DFT results

According to r2SCAN+rVV10, a Mo vacancy near the interface of h-BN on monolayer MoS2 (distance 3.1 Å from interface 2 into the MoS2 monolayer, site bonded to 6 S atoms) (remark: one site in one model; shallow levels aren't counted; the carrier is trapped on other atoms nearby; a broken-symmetry spin state) has a stable charge state with the Fermi level at the VBM of monolayer MoS2 of 1 e and an equilibrium charge state (E_F at the 1L-MoS2 CBM) of -2 e. At the HSE06+D3(BJ) level, an O dangling bond (backed by one Si) near the interface of amorphous SiO2 on monolayer MoS2 (at a depth of 0.5 Å in amorphous SiO2 from interface 1) (remark: one site in one model; shallow levels aren't counted; includes a wider rearrangement of the stack) shows a stable charge state with the Fermi level at the VBM of monolayer MoS2 of 1 e and an equilibrium charge state (E_F at the 1L-MoS2 CBM) of -1 e. At the r2SCAN+rVV10 level, S on O's site near the interface of amorphous Al2O3 on monolayer MoS2 (a-Al2O3 side, 1.0 Å from interface 1, site with 3 Al nearest neighbors) (remark: one site in one model; shallow levels aren't counted; includes a wider rearrangement of the stack) shows a stable charge state with the Fermi level at the VBM of monolayer MoS2 of 2 e and an equilibrium charge state (E_F at the 1L-MoS2 CBM) of 0.00 e.